Computed values

1. bare Ge(100), with buckled dimers (p(2×2)), Si atom (bonded to 4 O) of intact adsorbed Si(OEt)4, coverage 0.78 per nm²: HSE06 ΔSCF on r2SCAN+rVV10 geometries (remark: not checked against measurements) core-level Si 2p3/2 binding-energy shift (relative to Si bonded to 4 O in gaseous Si(OEt)4) 0.30 eV
2. (2×1)-reconstructed Si(100) surface with each dimer atom capped by one F, Si atom (in C6H16NSi; bonded to 2 H and N, and to F of the surface) of reacted SiH3(NiPr2) (split into C6H16FNSi (with F from the slab, with no bond to the surface) and H (on Si)), coverage 0.85 per nm²: r2SCAN ΔSCF on r2SCAN+rVV10 geometries (remark: not checked against measurements; other products may be lower) shift in Si 2p3/2 binding energy from that of Si bonded to 3 H and N in SiH3(NiPr2) vapor 0.69 eV, initial-state Si 2p3/2 CLS vs. Si bonded to 3 H and N in gas-phase SiH3(NiPr2) 1.66 eV, ΔBE_final(Si 2p3/2) vs. gas-phase SiH3(NiPr2), Si with 3 H and N neighbours -0.97 eV